DFT results

1. cubic SrCaAlTaO₆ in F-43m: r2SCAN+D3(BJ) calculated band gap 4.18 eV